Simulation summary

α-cristobalite SiO2(101) with 4.9 Cl per nm², 1.63 nm² cell | HSE06-D3(BJ)//r2SCAN+rVV10 | energy of the highest occupied electronic state of the slab with respect to the vacuum level -9.26 eV | LUMO energy of the slab relative to the vacuum level -1.52 eV
gas-phase dissociative electron attachment e⁻ + BMe2(iPr) → BMe(iPr) + CH3⁻ | CCSD(T)//ωB97X-D3(BJ) (remark: not checked against measurements) | thermochemical reaction threshold ΔE(0 K) 4.34 eV
sapphire (Al₂O₃), As on the O site (As_O), charge 0, spin 1/2, about C2 symmetry, nucleus: Al with 6 O at 1.86 to 1.97 Å, 4.72 Å from the atom with the most spin, mean of 2 alike | PBEsol on HSE06 geometries | aluminum-27 nuclear quadrupole coupling eQV_zz/h 1.79 MHz | atomic spin population (Voronoi partitioning) 0.007 electrons
gas-phase reaction Al(C2H5)2(CH3O) → Al(C2H5)(CH3O)(CH2) + CH3 | a collision-limit estimate on ωB97M(2)//PBE0-D3(BJ) with Lindemann falloff (remark: not checked against measurements) | upper bound on the rate constant as log10(k/s⁻¹), 300 °C, 100 Pa N₂ -12.9
CHCCHC* → 2 CHC* on Ru(0001) | RPBE//rev-vdW-DF2 | activation energy from the adsorbed reactant 1.30 eV
amorphous multicomponent oxide with In, Ga and Zn cations in a mole ratio of 1:2:1, O atom (bonded to 1 In and 2 Ga; 2.49 Å from the defect) at an O vacancy holding one H (charge -1; as H on metal; the missing O was bonded to 1 In, 2 Ga and 1 Zn; nearest metals Ga at 1.8 Å, In at 2.0 Å, In at 2.2 Å, Zn at 2.5 Å and In at 3.2 Å) | r2SCAN meta-GGA (remark: not checked against measurements; a learned potential made the glass; the structure isn't a minimum in HSE06; metals trap two of the electrons, and in HSE06 such forms are almost never as stable as charge +1; without the cell's charged background, about 0.2 eV higher per unit of positive charge; with the core hole its sign may differ) | O 1s binding energy shift without final-state effects, relative to the O average in the defect-free film -0.56 eV | change in the atom's initial-state O 1s binding energy on introducing the defect -0.21 eV
bare NiSi(010), in the setting Pnma, whose b is the shortest axis, Ni atom (in C3NiO3; bonded to 3 C, and to Si and 2 Ni of the surface) of reacted Ni(CO)4 (split into C3NiO3 (on Ni and Si) and CO (on Ni)), coverage 0.89 per nm² | r2SCAN ΔSCF on r2SCAN+rVV10 geometries (remark: not checked against measurements; the thin slab distorts; the surface is metastable, as it has a lower form; other products may be lower; less sure for a transition metal in a compound) | ΔE_B(Ni 2p3/2) relative to Ni bound to 4 C in Ni(CO)₄(g), with the adsorbate-free work function φ added to the Fermi-referenced E_B -2.91 eV | initial-state (IS) shift of the Ni 2p3/2 core-electron binding energy from that of Ni attached to 4 C in gaseous Ni(CO)₄, corrected by adding the adsorbate-free surface's work function -0.56 eV | core-hole screening part of ΔE_B(Ni 2p3/2) relative to Ni coordinated by 4 C in Ni(CO)₄(g), with the adsorbate-free work function Φ added -2.35 eV
glassy Ga₂O₃, Ga atom (bonded to 4 O; 3.82 Å from the defect) at interstitial H (charge -1; as a hydroxyl; nearest metals Ga at 2.5 Å, Ga at 2.5 Å, Ga at 2.8 Å, Ga at 3.0 Å and Ga at 3.0 Å) | HSE06 on r2SCAN geometries (remark: such values missed their lab check; a learned potential made the glass; metals trap two of the electrons, and in HSE06 such forms are almost never as stable as charge +1; includes a lasting rearrangement of the glass) | gallium-71 quadrupolar coupling C_Q 10.0 MHz
amorphous In-Zn oxide (In:Zn = 5:1), In atom (bonded to 5 O; to 6 O without the defect; 2.69 Å from the defect) at interstitial H (charge -1; as a hydroxyl; nearest metals Zn at 2.4 Å, Zn at 2.5 Å, In at 2.7 Å, In at 2.7 Å and In at 3.5 Å) | LAK on r2SCAN geometries (remark: such values missed their lab check, which had only other elements; a learned potential made the glass; it may ionize in a larger cell; metals trap two of the electrons, and in HSE06 such forms are almost never as stable as charge +1; includes a lasting rearrangement of the glass) | quadrupole coupling constant C_Q of ¹¹⁵In 247 MHz
cubic SiC (space group F4̄3m, cubic), interstitial H at the core of the pure-edge Lomer dislocation with C core atoms, Burgers vector 1/2⟨110⟩, line along ⟨110⟩, glide plane (001), core structure: 5/7 ring, one defect per 12.3 Å of line | r2SCAN meta-GGA (remark: not checked against measurements; the crystal between the cell's cores is strongly sheared) | +1/0 charge-state transition energy at the dislocation core, referenced to the bulk valence band edge 1.18 eV | 0/-1 charge-state transition energy at the dislocation core, referenced to the bulk valence band edge 1.62 eV | +1/-1 charge-state transition energy in the bulk crystal, away from the dislocation, referenced to the bulk valence band edge 1.30 eV
gas-phase reaction BCl2(OSiMe3) → BCl2 + OSiMe3 | PBE0-D3(BJ) (remark: not checked against measurements) | bond dissociation enthalpy (BDE) at 298 K 610.2 kJ/mol | ΔS_rxn at 298 K and 1 bar 188 J/(mol K)
a-TiO₂ (4.1 OH/nm²), reaction O-H* + HfCl4 → O-HfCl3* + HCl at a full inhibitor layer of butylphosphonic acid (bound by BuPO3H2 + OH* → PC4H10O3* + H2O; 3.4 per nm²), cell footprint 1.46 nm², gas pressure set to 10 Pa | transition-state theory on rev-vdW-DF2//r2SCAN+rVV10 (remark: not checked against measurements; a surface atom is drawn up, over an unknown barrier; from a constrained structure, not a true saddle; one patch of a glass that a learned potential made; with estimated vibrations) | log10(k/s⁻¹) from the adsorbed state at 250 °C -17.0
amorphous multicomponent oxide with In, Ga and Zn cations in a mole ratio of 3:1:2, In atom (bonded to 5 O; 2.77 Å from the defect) at interstitial H (charge -1; as H on metal; nearest metals In at 1.8 Å, In at 2.0 Å, In at 2.8 Å, In at 3.0 Å and In at 3.4 Å) | r2SCAN meta-GGA (remark: not checked against measurements; a learned potential made the glass; usually not the lowest form at this charge; includes a lasting rearrangement of the glass; without the cell's charged background, about 0.2 eV higher per unit of positive charge; with the core hole its sign may differ) | In 1s binding energy shift without final-state effects, relative to the In average in the defect-free film 0.05 eV | change in the atom's initial-state In 1s binding energy on introducing the defect 0.10 eV
bare W(110) versus amorphous Si3N4 with 4.3 NH2 and 4.3 NH per nm², initial uptake of MoCl5 after the inhibitor 3-hexyne (100 Pa; a layer with a one-molecule gap in each cell wherever it stays), precursor at 10 Pa | transition-state theory on rev-vdW-DF2//r2SCAN+rVV10 (no better than guessing on published processes) (remark: this method missed its lab check on sticking probabilities; first steps on ideal surfaces, not a film's selectivity; one patch of a glass that a learned potential made; the limits are for a further step that takes 1 s or no time; the slab has a lower form; this approach missed its lab check on selectivity; uptake on Si3N4 may be too high; uptake on W(110) may be too high) | lower bound on log10(r_uptake on W(110) / r_uptake on Si₃N₄) at 550 °C 0.4 | upper bound on log10 of the uptake-rate ratio, W(110) to Si₃N₄, at 550 °C 1.4
glassy InGaZnO₄, Zn atom (with a share of the trapped electrons; neighbours O at 1.85, 1.88 and 1.95 Å; nearest metal In at 2.89 Å; 3.29 Å from the defect) at an O vacancy (charge 0; the missing O was bonded to 2 Ga and 1 Zn; nearest metals In at 2.1 Å, Zn at 2.1 Å, Ga at 2.2 Å, Ga at 2.9 Å and In at 3.2 Å) | r2SCAN meta-GGA (remark: such values missed their lab check; a learned potential made the glass) | ⁶⁷Zn quadrupolar coupling constant C_Q 50.2 MHz | EFG asymmetry parameter η 0.50
CH₃N(CH₂)CH₂CHN(CH₂)CH₃ on Co/Si-terminated CoSi(100) | rev-vdW-DF2 (remark: this method missed its lab check) | energy of formation from CH₄(g), NH₃(g) and H₂(g) 5.20 eV